Calculated properties

InGaP2 in #156, 1 + 1 superlattice
functional: MACE-MPA-0+D3(BJ) (machine-learned potential)
bulk modulus: 74 GPa

Zn2GaAl in #12
functional: HSE06 hybrid DFT
theoretical band gap: 0.00 eV

FrZnAs in #187
functional: HSE06 hybrid DFT
shear modulus (Hill average): 20.36 GPa
Young's modulus (Hill average): 50.08 GPa
elastic constant C11: 80.91 GPa
elastic constant C12: 23.84 GPa
elastic constant C13: 7.13 GPa
elastic constant C33: 51.72 GPa

CsRb3Pt2Sb4 in Amm2
functional: HSE06 hybrid DFT
formation energy: -0.59 eV/atom

Zr2CdC in #63
functional: SOGGA
density of states within about 0.4 eV of the Fermi level: 0.461 states/eV per atom

MgVIrZn in F-43m
functional: PBEsol+DMFT
theoretical band gap: 0.00 eV

tetragonal lanthanum orthovanadate
functional: WC
remark: doubtful: it includes the strain energy of another functional's geometry
formation energy: -3.23 eV/atom

AgPtB in #164, 4 + 4 superlattice
functional: DFT-LDA
density of states within about 0.4 eV of the Fermi level: 0.378 states/eV per atom

ZrSeHI, 2D slab, two layers, turned 180°, Se over I
functional: HSEsol
remark: doubtful
ionization potential: 3.30 eV

RbKH2S2O6 in P1, 1 + 1 superlattice
functional: r2SCAN meta-GGA
remark: doubtful
hole mass (harmonic mean over directions): 4.449 m_e

OsRuAl4 in #26, 1 + 1 superlattice
functional: PET-MAD-S 1.6 (machine-learned potential)
shear modulus (Hill average): 102.8 GPa
Young's modulus (Hill average): 256.0 GPa
highest zone-centre vibration of the computed cell: 443.2 cm⁻¹
Poisson's ratio (Hill average): 0.245
longitudinal speed of sound in a polycrystal: 6.194 km/s
transverse speed of sound in a polycrystal: 3.600 km/s

CsAlBiH in P3m1
functional: DFT (PBEsol)
bulk modulus: 24 GPa